LaZn<sub>2</sub>GaGe in Imm2 by GGA-PBEsol (remark: without LO-TO splitting) -> highest zone-center phonon frequency 239 cm-1
SrZrP2O8 in P-3 by vdW-DF3-opt1 (remark: doubtful: this method may have relaxed the cell to another structure than the given one) -> mean electron effective mass 1.56 m_e
SrAsH in P2<sub>1</sub>/m, +0.8% biaxial strain in the (010) plane by rVV10+SOC -> theoretical smallest direct gap 0.577 eV
Fr2PdH6 in Fm-3m, at 2 GPa by TASK -> theoretical smallest direct gap 4.763 eV
Cu<sub>2</sub>HgBr<sub>3</sub>I in P1 by HSE06 -> theoretical band gap 1.7 eV
SbGaN<sub>2</sub> in R3m by GGA-PBEsol (remark: without LO-TO splitting) -> highest zone-center phonon frequency 648 cm-1
LaBiO<sub>2</sub>Se in P2<sub>1</sub>/m by HSE06 -> lattice constant a 6.840 Å, lattice constant b 4.094 Å, lattice constant c 7.856 Å, density 7.235 g/cm³, mean distance to the nearest neighbour 2.460 Å, β of the conventional cell 106.8 °
Ca2Ag2SeTeF2 in P4mm by GGA-PBEsol -> bulk modulus 64 GPa
Cd<sub>5</sub>Mn<sub>3</sub>Se<sub>4</sub>Te<sub>4</sub> in R3m by HSEsol (remark: not the ground state) -> largest spin moment on one atom 4.614 μB
BeZnGe2As4 in I-4, +2.25% shear strain between [100] and [001] by GGA-PBEsol -> energy relative to the unstrained cell 1.929 meV/atom, shear stress 1.312 GPa
B<sub>2</sub>Al<sub>4</sub>N<sub>5</sub>P in P3m1 by PET-OMat-S (machine-learned potential) -> volume 11 Å³/atom
Rb<sub>2</sub>TiBr<sub>2</sub>Cl<sub>4</sub> in I4/mmm by MS1 -> theoretical band gap 2.3 eV